rVV10 run on SnZnO2 (P63mc) finished: electron band mass = 0.19 m_e
DFT-PBEsol run on MgSiF6 (Fm-3m) finished: electron band mass = 0.57 m_e
LDA+U run on AsCoO₄ (#12) finished: electron band mass = 1.04 m_e
r²SCAN+SOC run on Cs₂PbS₃SeTh (#6) finished: electron band mass = 0.67 m_e
DFT-HSE06 run on AsIn₆P₄Sb (#8) finished: electron band mass = 0.05 m_e
HSE06+D3(BJ) run on PoTeCl2 (C2/m) finished: electron band mass = 0.21 m_e
DFT-PBEsol run on AgZnNO4 (I-4) finished: electron band mass = 0.39 m_e
DFT (LDA) run on Li4NCl (R-3m) finished: electron band mass = 0.41 m_e
DFT-PBEsol run on Pb₃S₅Zn₂ (#12) finished: electron band mass = 0.18 m_e
TM run on Al4PAsSb2 (Cm) (remark: doubtful) finished: electron band mass = 0.33 m_e
optPBE-vdW run on O₂Pd (#166) finished: electron band mass = 0.88 m_e
mTASK run on O₆PdPtTe₂ (#2) finished: electron band mass = 1.08 m_e
DFT-PBEsol run on Ba2GaTaO6 (Fm-3m) (remark: doubtful) finished: electron band mass = 1.14 m_e
r²SCAN+SOC run on ordered Sr₀.₅Ca₀.₅S (#166) finished: electron band mass = 0.42 m_e
rVV10 run on Mo₂SSeTe₂ (#160) finished: electron band mass = 0.95 m_e
DFT-r2SCAN run on K2AcYSe4 (P2/m) (remark: doubtful) finished: electron band mass = 0.56 m_e
r²SCAN+rVV10 run on Ge₂O₃ (#148) finished: electron band mass = 1.12 m_e
TM run on AlAs₅Ga₂In₂ (#160) finished: electron band mass = 0.04 m_e
DFT-PBEsol run on ordered Mg₀.₈Zn₀.₂Te (#119) finished: electron band mass = 0.16 m_e
DFT-r2SCAN run on PbSeSn₄Te₄ (#8) finished: electron band mass = 0.14 m_e
HLE17 run on Cd₂PbRb₂S₄ (#12) finished: electron band mass = 0.63 m_e
HISS run on As₂B₅Bi₂Sb (#160) finished: electron band mass = 0.29 m_e
HSE06+D3(BJ) run on W2MoS5Te (P3m1) finished: electron band mass = 0.39 m_e
DFT (LDA) run on Be4SO3 (Cm) finished: electron band mass = 0.55 m_e